r2SCAN+rVV10 run on ZrF4 in amorphous form, reaction Zr* + F* + HI(g) → ZrI* + HF(g) at a top Zr atom (originally bonded to 6 F), in-plane supercell area: 1.39 nm2 (remark: not checked against measurements; one site of one small amorphous model) finished: reaction energy of the ligand uptake step = 0.37 eV
DD-r2SCAN run on alpha-quartz silica [P3221, #154], phosphorus incorporated on the silicon sublattice adjacent to a vacant silicon site, lowest formation energy configuration for each q (remark: the supercell may bias an open shell's anisotropy; depends on the cell's size; not checked against measurements) finished: minimum principal component of the elastic dipole tensor for q = 0 (positive = expansive) = -25.6 eV, intermediate eigenvalue of the elastic dipole tensor in charge state 0 (positive for lattice expansion) = 4.0 eV, P1 in the 0 charge state (elastic dipole principal values ordered P1 ≥ P2 ≥ P3, positive for dilatation of the crystal) = 12.6 eV
PBEsol ΔSCF on r2SCAN+rVV10 geometries run on F-terminated monoclinic HfO2(001) (7.6 bridging F/nm²), N atom (bonded to 2 H and N, and to Hf of the surface; donating an H bond to F; one of 2 alike) of intact adsorbed N2H4, surface concentration Γ = 0.95 nm⁻² (remark: its lab check passed, but had no case like this; one of several forms of this termination; the surface is metastable, as it has a lower form) finished: N 1s core-level binding energy (CLBE, from the surface's pre-adsorption vacuum level, aligned to one measured peak) = 407.07 eV
PBE0-D3(BJ)//ωB97X-D3(BJ) run on abstraction Al(CH3CH(CH3)O)(CH3)2 + H → Al(CH3C(CH3)O)(CH3)2 + H2 in the gas phase (remark: the same calculation in ωB97M-V missed its lab check on activation energies) finished: doublet TS enthalpy relative to isolated reactants (T = 298 K) = 1.6 kJ/mol
HSE06 run on wurtzite AlN [P63mc], C on N's site next to Hf on Al's site, charge +1, spin 1/2, about C3v symmetry, nucleus: Al with 3 N at 1.87 to 1.89 Å and 1 C at 1.97 Å, 1.97 Å from the atom with the most spin, mean of 3 alike finished: ²⁷Al CQ = 2.89 MHz, quadrupolar asymmetry parameter ηQ = 0.41, net spin within the atom's Voronoi cell = 0.005 electrons, s-projected spin magnetization within the atom's PAW sphere = -0.003 electrons, p contribution to the site's PAW-sphere spin magnetisation = -0.002 electrons, d contribution to the site's PAW-sphere spin magnetisation = 0.005 electrons
r2SCAN ΔSCF on r2SCAN+rVV10 geometries run on silicon (100) surface (2×1) whose dimers each carry one hydrogen atom and one OH group, with all the groups on the same side of the row, Al atom (bonded to C and 2 Cl, and to O of the surface) of intact adsorbed AlMeCl2, surface concentration Γ = 0.85 nm⁻² (remark: not checked against measurements; the surface is metastable, as it has a lower form) finished: core-level Al 2p3/2 binding-energy shift (relative to Al bonded to C and 2 Cl in gaseous AlMeCl2) = -2.67 eV, initial-state part of the Al 2p3/2 shift (relative to Al bonded to C and 2 Cl in gaseous AlMeCl2) = -1.21 eV, final-state (screening) part of the Al 2p3/2 shift (relative to Al bonded to C and 2 Cl in gaseous AlMeCl2) = -1.46 eV
HSE06 run on V_O plus 2 N replacing 2 neighboring O, near the a-HfO2/a-SiO2 heterointerface, 1.2 Å deep in a-HfO2, measured from interface 1 (remark: one site in one model) finished: net spin moment, q = +1 = 1 Bohr magnetons, largest local magnetic moment by Hirshfeld analysis, on N, charge state +1 = 0.79 Bohr magnetons
rev-vdW-DF2//r2SCAN+rVV10 run on HCl-dosed hydroxylated m-ZrO2(-111), 4.5 bridging OH/nm² before dosing and 3.0 HCl/nm² adsorbed, removal of one surface atom as H2O(g), in-plane supercell area: 1.33 nm2 (remark: not checked against measurements; a rebuilt layer, which a real surface needn't reach; an upper bound) finished: lowest removal energy found among the sites, with any ligands supplied by the surface = 1.18 eV
harmonic transition-state theory on r2SCAN+rVV10//rev-vdW-DF2 run on Ta(NH)Cl4* → TaCl4* + NH* on the N-terminated ε-TaN(10-11) surface (remark: the same calculation in rev-vdW-DF2 missed its lab check on barriers; the saddle has no imaginary mode on a rigid slab; the barrier may be too low, as DFT didn't follow the whole path) finished: log10 of the backward rate constant in site⁻¹ s⁻¹ at 300 °C and unit coverages = -1.4
HISS + one-dimensional multiphonon theory with HSE06 coupling run on wurtzite GaN [P63mc], Ca on Ga's site next to P on N's site, net spin 1 μB at charge +2 and 0 μB at charge +1, in a metastable form at charge +1 (remark: it has rearranged away from the named sites; one charge is never the lowest (negative U); from an extrapolated curve; such values missed their lab check badly, and real capture can be far faster) finished: direct multiphonon hole capture cross-section at 300 K, charge state +1 = 6.3e-17 cm²
ωB97M-V/C-PCM//B3LYP-D4 run on cleavage of the Si–O bond by H3PO4 in water for the Si(OSiH3)(OH)2-OSiH3 cluster model of SiO2, 6 additional explicit H₂O, etchant at 1 mol L⁻¹, associative reaction path (remark: this method missed its lab check) finished: Gibbs free energy of the product complex relative to the separated reactants at 25 °C = 42.2 kJ/mol
r2SCAN run on amorphous In-Ga-Zn oxide (In:Ga:Zn = 10:1:1), O atom (bonded to 3 In and 1 Zn; 3.17 Å from the defect) at an O vacancy (charge +2; the missing O was bonded to 2 In and 1 Zn; nearest metals Zn at 1.9 Å, In at 2.2 Å, In at 2.3 Å, In at 3.2 Å and In at 3.5 Å) (remark: such values missed their lab check; a learned potential made the glass) finished: C_Q(¹⁷O) = -3.62 MHz, ηQ = 0.72
HISS + transition-state theory with r2SCAN prefactors run on amorphous indium gallium tin oxide (In:Ga:Sn = 4:1:1 in atomic ratio) with interstitial hydrogen (remark: a learned potential made the glass; the activation energy is too high, to judge by measurements on In-Ga-Zn oxides) finished: std. dev. over samples of the defect's diffusion activation energy, q = +1, 100–400 °C = 0.18 eV
LAK on r2SCAN geometries run on indium zinc oxide (amorphous, 2 In per 1 Zn), O atom (bonded to 2 In and 1 Zn; to 2 In and 2 Zn without the defect; 3.45 Å from the defect) at an O vacancy (charge +2; the missing O was bonded to 3 In; nearest metals In at 2.1 Å, In at 2.5 Å, In at 2.8 Å, Zn at 3.0 Å and Zn at 3.3 Å) (remark: such values missed their lab check; a learned potential made the glass; includes a lasting rearrangement of the glass) finished: C_Q(¹⁷O) = 4.55 MHz
PBEsol run on GdScO3 with the perovskite structure, P21/c film in (111) orientation, strained -2% along both in-plane directions (remark: not checked against measurements; 4f levels left out) finished: theoretical energy gap = 4.33 eV
binary-encounter-Bethe (BEB) theory on Hartree-Fock orbitals with an ωB97M-V threshold run on gaseous dmae, name: 2-dimethylaminoethoxyl radical (remark: not checked against measurements) finished: Maxwellian EII rate coefficient at kT_e = 2 eV = 3.3e-16 m³/s, Maxwellian EII rate coefficient at kT_e = 3 eV = 2.4e-15 m³/s
HSE06 run on sinoite (disilicon dinitride oxide), carbon incorporated on the nitrogen sublattice adjacent to nitrogen on the oxygen site, lowest formation energy configuration for each q (remark: not checked against measurements) finished: charge-state -1 relaxation volume, Fermi level pinned to the valence band edge = 9.0 Å^3, relaxation volume in charge state -1 with the Fermi level at the conduction band minimum = -0.3 Å^3
B3LYP-D4/C-PCM run on cleavage of the Ge–Se bond by HBr in water for the GeH2(OH)-SeGeH3 cluster model of GeSe, 3 additional explicit water molecules, 1 M preassociated etchant, direct pathway without adduct formation (remark: this method missed its lab check; the vibrations don't confirm a saddle) finished: rise in G at 25 °C evaluated between the same two points as the ωB97M-V barrier = 74.2 kJ/mol
PBEsol run on zinc-blende GaAs [F-43m], Ge migration by the interstitial mechanism, path: the lowest for long-range travel, charge 0 finished: diffusion energy barrier = 0.52 eV
PBEsol on rescaled r2SCAN geometries run on trigonal ditantalum nitride (Ta2N) [P-3m1, #164], freestanding (0001) thin film (t = 0.98 nm), 6-atomic-layer slab, Ta-terminated on both sides, unrelaxed spacing of 1.26 Å to the subsurface N layer (remark: this method missed its lab check on elements' work functions) finished: WF = 4.98 eV
r2SCAN+rVV10//rev-vdW-DF2 run on Hf/N-terminated HfN(100) with adsorbed HfF4 (remark: the same calculation in rev-vdW-DF2 missed its lab check) finished: E_ads (negative if bound) = -3.99 eV, energy of formation from Hf(s), HF(g) and H2(g) = -10.60 eV
r2SCAN molecular dynamics run on clean (0001) surface of ruthenium, one impact of a neutral 75 eV Ar atom, impact along the surface normal, target point offset 0.1 Å from the center of the largest top-layer opening, initial lateral distances 1.46 and 1.58 Å to top Ru atoms, substrate temperature 0 K, depths referenced to the highest host atom, positive inward (remark: one trajectory, not a mean) finished: change in potential energy ΔU at t = 22.5 fs = 29.33 eV, change in potential energy ΔU at t = 27.3 fs = 32.07 eV, change in potential energy ΔU at t = 30.5 fs = 44.99 eV, change in potential energy ΔU at t = 40 fs = 20.23 eV, change in potential energy ΔU at t = 62.2 fs = 27.91 eV, change in potential energy ΔU at t = 92.5 fs = 43.33 eV
HSE06 run on HZO (HfZrO4) [Pc, #7], lanthanum incorporated on the zirconium sublattice adjacent to nitrogen incorporated on the oxygen sublattice, polar orthorhombic phase, Hf and Zr in alternate (001) planes, charge +1, spin 1/2, on the O site with 2 Hf and 2 Zr at a mean 2.19 Å, about C1 symmetry, nucleus: O with 2 Zr at 2.01 to 2.24 Å and 1 Hf at 2.10 Å, 2.63 Å from the atom with the most spin finished: ¹⁷O isotropic hyperfine coupling constant = -5.86 MHz, ¹⁷O dipolar hyperfine coupling T (A∥ = a_iso + 2T) = -4.27 MHz, ¹⁷O nuclear quadrupole coupling e²Qq/h = 1.75 MHz, quadrupolar asymmetry parameter ηQ = 0.45, net spin within the atom's Voronoi cell = 0.025 electrons, s-projected spin magnetization within the atom's PAW sphere = 0.001 electrons
RPBE//rev-vdW-DF2 run on SiH3CH3 adsorbed on Ni-terminated δ-Ni2Si(100) (axes b < a < c) precovered with 7.6 CH3 per nm², periodic surface cell of 1.05 square nanometres (remark: a rough estimate, and no saddle) finished: energy barrier for the molecule to penetrate the adlayer, relative to the gas phase = 2.00 eV
LAK on r2SCAN geometries run on amorphous form of InGaZnO4, O atom (bonded to 1 In, 1 Ga and 1 Zn; 3.02 Å from the defect) at an O vacancy holding one H (charge -1; as H on metal; the missing O was bonded to 1 In, 1 Ga and 1 Zn; nearest metals Zn at 1.7 Å, In at 1.9 Å, Ga at 2.3 Å, Ga at 2.6 Å and Ga at 3.1 Å) (remark: such values missed their lab check; a learned potential made the glass; it may ionize in a larger cell; metals trap two of the electrons, and in HSE06 such forms are almost never as stable as charge +1) finished: C_Q(¹⁷O) = 4.75 MHz
r2SCAN+rVV10 run on uncharged 180° domain wall in an NbOI2-type monolayer of NbOClBr (Cl and Br on alternate bridges, with the metals paired across Cl), started within a pair of chains, two walls per 4 cells (remark: not checked against measurements; the wall may be at a saddle, and functionals differ widely) finished: domain-wall energy per unit length (negative when stripes are favoured) = 1.20 meV/Å, width of the domain wall from the steepest gradient between rows = 3.1 Å, ratio of the peak polar displacement between domain walls to that of the monodomain layer = 0.99
rev-vdW-DF2 on r2SCAN+rVV10 geometries run on system of one Br atom and a single unsupported 1H-WS2 sheet without defects (remark: barely checked against measurements) finished: energy required to remove the atom from its most stable site to the free-atom state = 0.81 eV, ΔE relative to ½ Br2, deepest site = 0.43 eV
LAK with a full core hole on r2SCAN geometries run on amorphous In-Ga-Zn oxide (In:Ga:Zn = 1:3:6), O atom (neighbours Ga at 1.90 Å (which has 4 O), Zn at 1.97 Å (4 O), Zn at 2.03 Å (3 O), In at 2.17 Å (5 O); 2.61 Å from the defect) at an O vacancy (charge 0; the missing O was bonded to 1 Ga and 3 Zn; nearest metals Ga at 1.6 Å, Zn at 1.7 Å, Zn at 1.8 Å, Zn at 2.7 Å and Zn at 3.0 Å), 1 eV broadening, energy scale calibrated to ZnO's measured peak (remark: not checked against measurements; a learned potential made the glass) finished: absolute height of the 1st of 2 peaks in the oxygen K-edge absorption spectrum = 1.39 Mb, O K-edge absorption cross section at the 2nd of 2 peaks = 0.69 Mb
HSE06 run on monoclinic YAl3N4 [Cm, #8], strontium incorporated on the aluminum sublattice, chemically ordered alloy, 2a site, 4 N neighbors, mean bond length 1.96 Å (remark: a lower state may be missing; a further charge may be stable; not checked against measurements) finished: lowest stable charge state q = -1 e
r2SCAN run on amorphous indium gallium zinc oxide with an atomic ratio of In:Ga:Zn = 1:4:1, Ga atom (bonded to 4 O; 3.86 Å from the defect) at interstitial H (charge -1; as a hydroxyl; nearest metals Ga at 2.4 Å, Ga at 2.5 Å, Ga at 2.6 Å, Ga at 3.0 Å and In at 3.1 Å) (remark: not checked against measurements; a learned potential made the glass; metals trap two of the electrons, and in HSE06 such forms are almost never as stable as charge +1; without the cell's charged background, about 0.2 eV higher per unit of positive charge; with the core hole its sign may differ) finished: ΔEB(Ga 1s, initial state) with respect to the pristine-film Ga average = 0.01 eV, defect-induced initial-state shift in the Ga 1s binding energy of the same atom = 0.17 eV
r2SCAN + transition-state theory with a kT/h prefactor run on V_O defect in the interface region of a-Hf0.5Zr0.5O2 on a-SiO2, 0.3 Å into the amorphous Hf0.5Zr0.5O2 from interface 1, total charge 0, reaction: the O vacancy + H2 → 2 H on its cations (remark: one path at one site in one model; the H2 is bound to the site; not checked against measurements) finished: log10(k_reverse [s⁻¹]) at 125 °C, incl. ZPE = -2.0, log10(k_reverse [s⁻¹]) at 400 °C, incl. ZPE = 4.3
PBEsol ΔSCF on r2SCAN geometries run on alpha-alumina [R-3c, #167], interstitial cobalt atom, charge -1, atom: Co with 3 O at 1.83 to 2.24 Å and 4 Al at 2.07 to 2.32 Å, part of the defect (remark: such values missed their lab check, which had only other elements) finished: Co 2p core-level shift with respect to Co_Al in the 0 charge state = -6.76 eV